1. orthorhombic strontium monogermanide (Cmcm): r²SCAN average interband contribution to Im(ε) in the 800–2500 nm range 6.7
2. TlSe-type InGaSe2 (I4/mcm): r2SCAN+rVV10 average interband contribution to Im(ε) in the 800–2500 nm range 6.4
3. La2RhAg (P21/m): r²SCAN average interband contribution to Im(ε) in the 800–2500 nm range 29
4. orthorhombic DyVB<sub>4</sub> (Pbam): r²SCAN average interband contribution to Im(ε) in the 800–2500 nm range 27
5. trigonal Y<sub>2</sub>AgGa<sub>3</sub> (P3m1): r²SCAN average interband contribution to Im(ε) in the 800–2500 nm range 24
6. LaCo2Al10 (Cmcm): r²SCAN average interband contribution to Im(ε) in the 800–2500 nm range 49
7. Ni3IrGe4 (Pm): r²SCAN average interband contribution to Im(ε) in the 800–2500 nm range 30
8. trigonal Fe<sub>2</sub>Co (P-3m1): r²SCAN average interband contribution to Im(ε) in the 800–2500 nm range 28
9. La4As3F (Cmmm): r2SCAN+rVV10 average interband contribution to Im(ε) in the 800–2500 nm range 7.7
10. orthorhombic Nb<sub>3</sub>AlB<sub>4</sub> (Pmmm): r²SCAN average interband contribution to Im(ε) in the 800–2500 nm range 29
11. tetragonal Ca<sub>7</sub>Ni<sub>4</sub>Si<sub>13</sub> (P4/m): r²SCAN average interband contribution to Im(ε) in the 800–2500 nm range 30
12. tetragonal Hf<sub>4</sub>RuIr<sub>3</sub> (I4/mmm): r²SCAN average interband contribution to Im(ε) in the 800–2500 nm range 49